one H substituting for O in amorphous In-Ga-Mg oxide (In:Ga:Mg = 1:1:1), mean over sites
functional: HSE06
remark: a learned potential made the glass; not checked against measurements; leaves out levels buried in the valence band, so may be too shallow; some of its traps are shallow in r2SCAN, and may ionise in a larger cell
filled Kohn-Sham defect level relative to the conduction band minimum, charge -1: -1.14 eV

one F atom on suspended 1H-WS2 monolayer with a closest-spaced top–bottom pair of S vacancies
functional: r²SCAN+rVV10
remark: r2SCAN+rVV10 missed the one such barrier measured; bonds of the sheet break open
E_TS for permeation (relative to the free atom): -1.13 eV
energy of the penetration transition state referenced to ½ F2: -0.29 eV
ΔE_TS (permeation, pristine-sheet adatom reference): 0.18 eV

WH4Br···AlH2Br product complex formed by gas-phase ligand exchange between WH3Br2 and AlH3, doublet
functional: ωB97X-D3(BJ)
r(Al–Br) for the bond made in the reaction: 2.27 Å
Mayer bond index of the Al-Br bond that the reaction creates: 1.13

surface reaction CF3_ads → CF2_ads + F_ads on single-crystal Rh(100)
functional: harmonic transition-state theory on RPBE//rev-vdW-DF2
log10 of the rate constant of the forward reaction in s⁻¹ at 200 °C: 8.7
log10 of the rate constant of the forward reaction in s⁻¹ at 300 °C: 9.5
log10 of the rate constant of the forward reaction in s⁻¹ at 400 °C: 10.0
log10 of the reverse reaction rate per site in s⁻¹ at unit coverages and 300 °C: 5.8

interstitial Ti in amorphous Ta40W35Si25, relaxed from the largest voids, mean over sites
functional: RPBE on r²SCAN geometries
remark: not checked against measurements; a learned potential made the glass; the glass settled further at some sites
dissolution energy relative to bulk Ti: 0.71 eV

a-InGaZnO (In:Ga:Zn = 2:1:1), O atom (bonded to 1 Ga and 2 Zn; 3.11 Å from the defect) at an O vacancy holding one H (charge -1; as H on metal; the missing O was bonded to 1 In, 1 Ga and 1 Zn; nearest metals Ga at 1.5 Å, In at 1.9 Å, Zn at 2.4 Å, Ga at 3.4 Å and Ga at 3.6 Å)
functional: LAK on r²SCAN geometries
remark: such values missed their lab check; a learned potential made the glass; it may ionize in a larger cell; metals trap two of the electrons, and in HSE06 such forms are almost never as stable as charge +1
¹⁷O quadrupolar coupling constant C_Q: 3.94 MHz

ordered Hf0.5Zr0.5O2 in #7, nearest-neighbor Al_Hf–N_O pair, polar orthorhombic phase, Hf and Zr in alternate (001) planes, charge -1, spin 1/2, on the O site with 2 Hf and 1 Zr at a mean 2.11 Å, about C1 symmetry, nucleus: Zr with 6 O at 2.01 to 2.34 Å and 1 N at 2.25 Å, 2.25 Å from the atom with the most spin
functional: DD-PBE0 on HSE06 geometries
remark: this charge is never the stable one
⁹¹Zr quadrupole coupling constant C_Q: 26.2 MHz
∫(ρ↑ − ρ↓) dV over the atom's Voronoi cell: -0.004 electrons

atomic F on the Si-terminated hexagonal MoSi2(10-11) surface, 1.4 F atoms/nm², most stable site
functional: rev-vdW-DF2
remark: this method missed its lab check on pure metals
E_ads of F vs. HF(g) − ½ H2(g), negative if exothermic: -1.23 eV

reaction AlH3(N(CH3)3)* → AlH2(N(CH3)3)* + H* on Al/Ni-terminated NiAl(110) precovered with 3.7 (Cp) per nm², 1.64 nm² cell
functional: harmonic transition-state theory on RPBE//rev-vdW-DF2
remark: the layer rearranges into a higher form than its reference, and a lower one may exist; may be too fast, as any rise to the separated fragments isn't counted
decadic logarithm of the reactive sticking coefficient at 300 °C in the absence of blocking by the layer: -7.8

C on O's site near the interface of amorphous Al2O3 on amorphous InGaZnO4, 1.2 Å into the amorphous InGaZnO4 from interface 1
functional: TASK
remark: one site in one model; one charge is only metastable; the glass itself may hold the carrier; a nearby site is lower; a lower state of another sort isn't counted; includes a wider rearrangement of the stack; an unsure charge correction; the same calculation in HSE06 missed its lab check
(+5/+4) charge transition level above the VBM of amorphous InGaZnO4: -0.44 eV

SiH3N(CH3)2 on CoSi(100) (Co/Si termination) precovered by N,N′-dimethylacetamidinate at 3.2 per nm², 1.56 nm² cell, Me-amd: N,N'-dimethylacetamidinate
functional: optB88-vdW//rev-vdW-DF2
remark: the same calculation in rev-vdW-DF2 missed its lab check on clean surfaces; it may split as it lands; an adsorbed state may be short-lived; the layer has a lower arrangement that the search missed; the clean surface's cell may differ in width
adsorption energy difference from the bare surface (positive if weaker): 1.45 eV

gaseous MgCp(NEt2), name: (cyclopentadienyl)(diethylamido)magnesium
functional: binary-encounter-Bethe (BEB) theory on Hartree-Fock orbitals with an ωB97M-V threshold
remark: this method missed its lab check
peak total electron-impact ionisation cross-section: 26.7 Å²

dissociation of adsorbed Ti(CH3)Cl3 into adsorbed Ti(CH3)Cl2 and Cl on the H-covered, Al-terminated Al3Ti(110) surface (17.1 H nm⁻²), 1.4 nm² cell
functional: rev-vdW-DF2
remark: this method missed its lab check on clean surfaces' barriers; the search may have missed a lower arrangement of the layer; it binds differently on the clean surface
ΔE_TS relative to the clean surface (gas-phase reference for both): 0.82 eV

In-Ga-O in the amorphous phase (In:Ga at. ratio 1:1), O atom (bonded to 1 In and 2 Ga; 2.86 Å from the defect) at interstitial H (charge -1; as a hydroxyl; nearest metals In at 2.4 Å, Ga at 2.6 Å, In at 2.8 Å, Ga at 3.1 Å and Ga at 3.3 Å)
functional: r²SCAN
remark: such values missed their lab check; a learned potential made the glass; metals trap two of the electrons, and in HSE06 such forms are almost never as stable as charge +1
¹⁷O quadrupolar coupling constant C_Q: 3.76 MHz
η_Q: 0.69

CH2C(C)O on η2-CuAl(001), Al/Cu termination, axes chosen so that b < c < a
functional: RPBE//rev-vdW-DF2
remark: the same calculation in rev-vdW-DF2 missed its lab check
formation energy E_f with respect to gaseous CH4, H2O and H2: 4.12 eV

amorphous In-Ga-Zn oxide (In:Ga:Zn = 4:1:1), In atom (bonded to 6 O; 2.58 Å from the defect) at interstitial H (charge +1; as a hydroxyl; nearest metals In at 2.4 Å, In at 2.6 Å, In at 2.7 Å, Ga at 2.8 Å and Ga at 2.8 Å)
functional: HSE06 on r²SCAN geometries
remark: such values missed their lab check, which had only other elements; a learned potential made the glass; includes a lasting rearrangement of the glass
¹¹⁵In quadrupole coupling C_Q (eQV_zz/h): -52 MHz

GaSb(110) at zero adsorbate coverage, etch step (*Sb)2(*SbCl)GaCl → the surface without it + GaCl(g) (GaCl leaving; once the site has reacted with 1 Cl2), 1.58 nm² cell
functional: HSE06-D3(BJ)//r²SCAN+rVV10
remark: not checked against measurements; it's only for a move to another site; the saddle may be that of another motion
activation energy E_a: 1.94 eV
activation energy of the reverse reaction, measured from the adsorbed products: 0.87 eV
overall barrier height with desorption, max(E_j − E_i) for state j after state i: 2.24 eV

fluorinated monoclinic HfO2(-111), with 18.3 F per nm², surface Hf atom (bonded to 3 O and 4 F, and to C of the adsorbate; 2.2 Å below the adsorbate-free surface's top heavy atom) beside intact adsorbed AlEt3, coverage 0.76 per nm²
functional: r²SCAN ΔSCF on r²SCAN+rVV10 geometries
remark: its lab check passed, but had no case like this; the surface is metastable, as it has a lower form; partly dissociated, with a bond stretched by over 18%; its calibration, in a metal, may not carry over; a bond of the surface opens; less sure, as electrons probably drifted into a level that the hole pulls down; less sure for a transition metal in a compound
Hf 4f7/2 binding energy (referenced to the vacuum level of the adsorbate-free surface, calibrated to one measured line): 24.28 eV

thermal ALD of Co on Co(0001) from Co(acac)2, then HCHO, doses: 10 Pa for 2 s then 100 Pa for 10 s, with 5 s purges, acac: acetylacetonate
functional: a mean-field microkinetic model on rev-vdW-DF2 (worse than guessing on published processes)
remark: this model missed its lab check; may miss an oxide, with no Hubbard U; the model has no sink for the precursor's carbon, so any that stays limits growth; saturation is unsure, as dense layers rebuild the surface; no growth of Co, with solid C favoured; that may be false, as this functional puts deposition too far uphill
net Co GPC at 100 °C: 0.00 atoms/nm²
net Co GPC at 200 °C: 0.10 atoms/nm²
net Co GPC at 300 °C: 0.00 atoms/nm²

amorphous In-Ga-Zn oxide (In:Ga:Zn = 1:3:2), O vacancy holding one H (charge 0; as H on metal; the missing O was bonded to 1 In and 2 Ga; nearest metals Ga at 1.8 Å, Ga at 2.0 Å, In at 2.4 Å, Zn at 3.3 Å and In at 3.6 Å)
functional: r²SCAN
remark: not checked against measurements; a learned potential made the glass; this form is never the stable one in HSE06
root-mean-square width of the entire electron spin resonance spectrum arising from indium, gallium and hydrogen hyperfine interactions: 661.0 mT
rms EPR linewidth ΔB_rms (whole pattern, In, Ga and H hyperfine structure, top-contributing nucleus left out): 14.3 mT
spin PR (fraction of the ~170-atom supercell): 0.027

hydrolysis of the Si–O bond in the SiO2 cluster model Si(OH)F2-OSiH3 by H2O in aqueous solution, 1 further explicit water, in pure water, associative path
functional: ωB97M-V/C-PCM//B3LYP-D4
remark: this method missed its lab check
ΔG_PC relative to isolated reactants (T = 25 °C): 21.8 kJ mol⁻¹

AlH(CH3) on Al3Sc(111) (Al/Sc termination) precovered by N,N′-dimethylacetamidinate at 2.5 per nm², 2.03 nm² cell, Me-amd: N,N'-dimethylacetamidinate
functional: RPBE//rev-vdW-DF2
remark: the same calculation in rev-vdW-DF2 missed its lab check on clean surfaces
energy of formation from Al(s) and CH4(g): 0.56 eV

ZrSiO4 in #141, N diffusing interstitially, path: the lowest for long-range travel, charge -3
functional: r²SCAN
remark: a rival form or path lies close; not checked against measurements
lowest principal value of the elastic dipole difference, saddle point minus orientation-averaged ground state (positive = expansive): -10.9 eV
intermediate principal value of the saddle-point elastic dipole tensor relative to the orientation-averaged ground state (positive = expansive): -8.1 eV
maximum eigenvalue of the elastic dipole difference P_saddle − ⟨P_gs⟩, with ⟨ ⟩ the average over orientations (positive = expansive): 0.0 eV

(0001) surface of β-Si3N4 bearing 6.0 NH2 and 6.0 NH per square nanometer, band of the rock of NH2 bonded to Si (6 modes per cell) at the reacting site before the step N-H* + HfBr4 → N-HfBr3* + HBr, 1.5 nm² cell
functional: r²SCAN+rVV10
relative contribution of the named vibration to the band: 79 %

interstitial H near the interface of pseudomorphic Al0.5Ga0.5N on GaN(0001), 5.3 Å into the GaN from interface 1, the Ga face, (0001), of GaN against Al0.5Ga0.5N, bonded to 1 N at charge +1, bonded to 3 Ga at charge -1, Fermi level at the VBM of GaN, against H2 molecules
functional: HSE06
remark: one site in one model; not checked against measurements
ΔH_f (q = -1): 5.05 eV

rutile (TiO2), Ni_Ti, net spin 1 μB at charge +1 and 0 μB at charge 0
functional: HSE06
remark: one charge is never the lowest (negative U); the spin is unsure; the same atoms are lower as another defect; depends on the cell's size; the host itself traps this carrier about as well
(+1/0) charge transition level above the VBM: 0.39 eV
(+1/0) charge transition level below the CBM: 3.03 eV

Ba/Mo co-substituted Pca2₁ HfO2 (Ba on 3.12% of cation sites, Mo on 3.12% of cation sites), stress-free, one quasi-random Hf30BaMoO64 cell, uniform polarization reversal with oxygen crossing the cation planes, through Pbcm
functional: PBEsol
remark: the same calculation in r2SCAN+rVV10 missed its lab check; real films switch at far lower fields
intrinsic coercive field from max. dE/dP along the path, forward switching: 17.4 MV/cm
homogeneous-switching coercive field from the path's steepest slope, backward: 19.3 MV/cm

the reaction CHOH* → CH* + OH* on Sc/Si-terminated ScSi(010) (axes c < a < b)
functional: rev-vdW-DF2
remark: this method missed its lab check
E_a from the adsorbed reactant: 0.12 eV

HfF4(-111), reaction Hf* + 4 F* + 3 CH3OH(g) → Hf vacancy + HfF(OCH3)3(g) + 3 HF(g) at a top Hf atom (originally bonded to 6 F), 1.78 nm² cell
functional: ωB97M-V//r²SCAN+rVV10
remark: r2SCAN+rVV10 missed its lab check on which materials etch
energy change of the overall reaction per etched atom: 4.18 eV

α-cristobalite SiO2(101) with 2.4 OSiMe3 and 2.4 OH per nm², F atom (bonded to Si of the surface; one of 2 alike) of reacted ClF3 (split into CH3Cl (with CH3 from the slab, with no bond to the surface), CH3F (with CH3 from the slab, with no bond to the surface) and 2 × F (on Si)), coverage 0.61 per nm²
functional: HSE06 ΔSCF on r²SCAN+rVV10 geometries
remark: not checked against measurements; one of several forms of this termination; other products may be lower
F 1s BE shift from the 3-atom average of F bonded to Cl in gas-phase ClF3: -2.22 eV

gaseous AlCl2(hmds), name: (bis(trimethylsilyl)amido)dichloroaluminium
functional: binary-encounter-Bethe (BEB) theory on Hartree-Fock orbitals with an ωB97M-V threshold
remark: not checked against measurements
electron ionization (EI) cross-section peak energy: 72 eV

F-43m GaSb with [Te_Sb] = 1.1×10²¹ cm⁻³ (6.25% of Sb sites), periodic array of neutral dopants, at the undoped r2SCAN+rVV10 lattice
functional: r²SCAN
remark: not checked against measurements; rough, as the carriers share unlike valleys
theoretical ΔE_g from dopant-induced strain only: -0.093 eV